Ag (space group Fm-3m, #225), Li diffusing by the vacancy mechanism, on the Ag sublattice, in a pair with one Ag vacancy by r²SCAN (remark: not checked against measurements) → migration energy for three-dimensional diffusion 0.61 eV, maximum saddle-point energy of the dopant-moving jumps, with the lowest dopant–vacancy pair as zero 0.29 eV, solute–vacancy binding energy (positive = attractive) 0.00 eV
4H-SiC (space group P63mc), interstitial Rh, 4H polytype, charge +2, spin 1/2, about Cs symmetry, nucleus: Rh with 6 C at 2.16 to 2.32 Å and 5 Si at 2.16 to 2.63 Å, part of the defect and with the most spin by r2SCAN on HSE06 geometries (remark: transition-metal guests' couplings missed their lab check; the orbital term is left out, and may be large) → isotropic ¹⁰³Rh hyperfine coupling a 48.5 MHz, anisotropic ¹⁰³Rh hyperfine constant b (A∥ = a + 2b) -16.4 MHz